{"compound": "SnO2(110) (rutile), hydroxylated, with 4.7 terminal OH/nm² and 4.7 bridging OH/nm²", "system": "C atom (in C2F3O2; bonded to 3 F and C) of the adsorbed product of the step OH* + CF3COOH → O2CCF3* + H2O, coverage 0.78 × 10¹⁴ cm⁻²", "method": "r2SCAN ΔSCF on r2SCAN+rVV10 geometries", "remark": "its lab check passed, but had no case like this; the product may have lower forms", "C 1s binding energy (referenced to the vacuum level of the adsorbate-free surface, calibrated to one measured line) [eV]": 297.25}
{"compound": "clean (111) surface of palladium", "system": "C atom (bonded to H and 2 C, and to Pd of the surface; one of 3 alike) of intact adsorbed pyridine, coverage 0.95 × 10¹⁴ cm⁻²", "method": "r2SCAN ΔSCF on r2SCAN+rVV10 geometries", "remark": "its lab check passed, but had no case like this", "C 1s BE (vs. E_F, one-point calibration to experiment) [eV]": 284.22}
{"compound": "α-cristobalite SiO2(101) with 2.4 OSiMe3 and 2.4 OH per nm²", "system": "C atom (in COS; bonded to O and S, and to C of the surface) of reacted COS (turned into C2H3OS (with CH3 from the slab, on Si)), coverage 0.61 per nm²", "method": "r2SCAN ΔSCF on r2SCAN+rVV10 geometries", "remark": "its lab check passed, but had no case like this; one of several forms of this termination; other products may be lower; less sure, as electrons probably drifted into a level that the hole pulls down", "C 1s binding energy (referenced to the vacuum level of the adsorbate-free surface, calibrated to one measured line) [eV]": 292.66}
{"compound": "OH-terminated m-ZrO2(-111) (4.5 bridging OH nm⁻²)", "system": "C atom (in C11H19O2; bonded to 4 C; one of 2 alike) of reacted 2,2,6,6-tetramethyl-3,5-heptanedione (enol) (split into C11H19O2 (on Zr) and H (on O)), coverage 0.56 × 10¹⁴ cm⁻²", "method": "r2SCAN ΔSCF on r2SCAN+rVV10 geometries", "remark": "its lab check passed, but had no case like this; other products may be lower", "C 1s binding energy (referenced to the vacuum level of the adsorbate-free surface, calibrated to one measured line) [eV]": 290.15}
{"compound": "clean (110) surface of molybdenum", "system": "C atom (bonded to 3 H and N; one of 4 alike) of intact adsorbed Mo(NtBu)2(NMe2)2, coverage 0.65 × 10¹⁴ cm⁻²", "method": "r2SCAN ΔSCF on r2SCAN+rVV10 geometries", "remark": "its lab check passed, but had no case like this; at best metastable, as a reacted form is lower", "C 1s BE (vs. E_F, one-point calibration to experiment) [eV]": 285.46}
{"compound": "pristine β-Si3N4(0001)", "system": "C atom (in C8H12Pt; bonded to H and 2 C, and to Si of the surface) of reacted Pt(MeCp)Me3 (split into C9H15Pt (on N and Si) and H (on N)), coverage 0.67 × 10¹⁴ cm⁻²", "method": "PBEsol ΔSCF on r2SCAN+rVV10 geometries", "remark": "its lab check passed, but had no case like this; the surface is metastable, as it has a lower form; other products may be lower", "C 1s binding energy (referenced to the vacuum level of the adsorbate-free surface, calibrated to one measured line) [eV]": 289.99}
{"compound": "Pt(111), with a quarter layer of O in fcc hollows (2×2)", "system": "C atom (in C2H3O; bonded to 3 H and C) of reacted acetic acid (split into C2H3O (on O and Pt) and OH (on Pt)), coverage 0.94 per nm²", "method": "PBEsol ΔSCF on r2SCAN+rVV10 geometries", "remark": "other products may be lower", "C 1s BE (vs. E_F, one-point calibration to experiment) [eV]": 284.37}
{"compound": "pristine bixbyite-type In2O3(111)", "system": "C atom (bonded to H, N and C; one of 2 alike) of intact adsorbed pyridine, coverage 0.56 × 10¹⁴ cm⁻²", "method": "PBEsol ΔSCF on r2SCAN+rVV10 geometries", "remark": "less sure, as electrons probably drifted into a level that the hole pulls down", "C 1s binding energy (referenced to the vacuum level of the adsorbate-free surface, calibrated to one measured line) [eV]": 291.37}
{"compound": "bare Ir(111)", "system": "C atom (bonded to 2 H, N and C; one of 2 alike) of intact adsorbed HNEt2, coverage 0.98 per nm²", "method": "RPBE ΔSCF on r2SCAN+rVV10 geometries", "remark": "its lab check passed, but had no case like this", "C 1s BE (vs. E_F, one-point calibration to experiment) [eV]": 285.38}
{"compound": "bare hexagonal La2O3(0001)", "system": "C atom (bonded to 3 H and C) of intact adsorbed EtSH, coverage 0.83 per nm²", "method": "HSE06 ΔSCF on r2SCAN+rVV10 geometries", "remark": "its lab check passed, but had no case like this; at best metastable, as a reacted form is lower; a little less sure, as it converged slowly", "C 1s binding energy (referenced to the vacuum level of the adsorbate-free surface, calibrated to one measured line) [eV]": 290.11}
{"compound": "a-InGaZnO4 (6.9 OH/nm²)", "system": "C atom (bonded to 3 H and C) of intact adsorbed Pt(MeCp)Me3, coverage 0.86 × 10¹⁴ cm⁻²", "method": "PBEsol ΔSCF on r2SCAN+rVV10 geometries", "remark": "its lab check passed, but had no case like this; one small patch, and a learned potential made the glass; the surface is metastable, as it has a lower form; partly dissociated, with a bond stretched by over 18%; a bond of the surface opens", "C 1s binding energy (referenced to the vacuum level of the adsorbate-free surface, calibrated to one measured line) [eV]": 289.64}
{"compound": "hydroxylated α-Al2O3(1-102), with 4.1 terminal OH and 4.1 bridging OH per nm²", "system": "C atom (in C2H6Al; bonded to 3 H and Al, and to Al of the surface) of reacted AlMe3 (split into C2H6Al (on Al and O) and CH3 (on Al)), coverage 0.82 per nm²", "method": "HSE06 ΔSCF on r2SCAN+rVV10 geometries", "remark": "its lab check passed, but had no case like this; other products may be lower", "C 1s binding energy (referenced to the vacuum level of the adsorbate-free surface, calibrated to one measured line) [eV]": 288.83}